First-principles data

Li4MnPd5 [P4/mmm, no. 123]; HSE06 (remark: not the ground state); theoretical energy gap 0.00 eV